Calculations on Hg substituting for In (site 1 of 4) in In4Al3P6As (space group R3m) (1 in 12) with rev-vdW-DF2 yield a calculated maximum gap around the Fermi energy of 0.779 eV and a calculated energy separation between the highest filled and lowest empty states of 0.000 eV.
With HISS, we obtain for In5Al3N8 (space group Pm) a calculated maximum gap around the Fermi energy of 2.657 eV and a calculated energy separation between the highest filled and lowest empty states of 2.657 eV.
With hybrid DFT (HSE06), we obtain for Co_Ca in davemaoite (CaSiO3) (space group Pm-3m) (1 of 7 replaced) (remark: doubtful: the cell's symmetry or starting geometry may have kept it from a lower structure) a calculated maximum gap around the Fermi energy of 4.015 eV and a calculated energy separation between the highest filled and lowest empty states of 4.015 eV.
With hybrid DFT (HSE06), we obtain for Ag4Hg2Sn2S5ClSe2 (space group P1) (middle pair) a calculated maximum gap around the Fermi energy of 0.956 eV and a calculated energy separation between the highest filled and lowest empty states of 0.956 eV.